Formula  System  Functional  Remark  Mo 3d5/2 XPS peak position on a Fermi-referenced binding-energy scale calibrated with one measured line [eV]  Mo 3d5/2 binding energy shift relative to the substrate peak [eV]
half-monolayer (2×1) phase of O in triply coordinated sites on Mo(110)  surface Mo atom (bonded to 2 O and 10 Mo, and to O of the adsorbate; 1.1 Å below the adsorbate-free surface's top heavy atom) beside intact adsorbed tricarbonyl(1,3-cyclohexadiene)ruthenium, areal coverage of 0.89 per square nanometer  PBEsol ΔSCF on r2SCAN+rVV10 geometries  its lab check passed, but had no case like this; at best metastable, as a reacted form is lower  228.31  0.42